DFT results

GaAl3P4 (P-43m, #215), substitutional zirconium on the aluminum site (Zr_Al), atomically ordered alloy, growth limit most favourable to defect formation, zirconium and aluminum chemical potentials of -2.08 and -0.45 eV, respectively, measured from the elements
functional: r2SCAN with HSE06 band edges
remark: not checked against measurements
defect formation energy at the valence band maximum (q = +1): 1.17 eV
defect formation energy at the valence band maximum (q = -1): 5.34 eV
energy of defect formation with the Fermi level at the gap centre: 2.32 eV

rutile GeO2 (P42/mnm), Ni on Ge's site, net spin 0 μB at charge 0 and 1 μB at charge -1
functional: HSE06
remark: such values missed their lab check
ΔE_rel at q = 0, initial geometry q = -1: 0.94 eV
Huang–Rhys S of the final charge state 0 after a vertical transition at the geometry of charge state -1: 14
1D effective phonon energy ħΩ, charge 0, 0/-1 CCD: 61 meV
ΔE_rel at q = -1, initial geometry q = 0: 1.00 eV
Huang–Rhys S of the final charge state -1 after a vertical transition at the geometry of charge state 0: 14
1D effective phonon energy ħΩ, charge -1, 0/-1 CCD: 62 meV